Simulation summary

Formula	System	Method	Remark	Result
the reaction CH3CH2CH2C* → CH3CH2CHC* + H* on Ni/Si-terminated NiSi(111)	-	harmonic transition-state theory on rev-vdW-DF2	this method missed its lab check on barriers	log10(k1/s⁻¹), forward step, T = 200 °C 6.4; log10(k1/s⁻¹), forward step, T = 300 °C 7.5; log10(k1/s⁻¹), forward step, T = 400 °C 8.3; log10 of the reverse rate constant in s⁻¹ at 300 °C, per site at unit coverages 4.5
dissociation of adsorbed CH₃CH₂CH₂CH₂ into adsorbed CH₃CH₂CH₂CH and H on the Al/Ir-terminated IrAl(110) surface	-	optB88-vdW//rev-vdW-DF2	not checked against measurements	reaction energy with each species adsorbed separately 0.06 eV
H-terminated Si(100)-(2×1) (one H per dimer atom)	band of the Si-H stretch of SiH bonded to three Si (one mode per cell) at the reacting site before the step Si-H* + AlMe3 → Si-AlMe2* + CH4, slab model with a cell area of 1.2 nm²	PBEsol	not checked against measurements; rough, from few k-points	IR intensity per cell summed over both in-plane directions 19 km/mol
a-InGaZnO₄ obtained at a quenching rate of 3 K ps⁻¹	Ga atom (bonded to 5 O at 1.88 to 2.18 Å), non-defective cell, melt-quench realization 1	r2SCAN with semicore states	such values missed their lab check; a learned potential made the glass; the sign means little, as η is near 1	NQCC C_Q for Ga-71 -17.8 MHz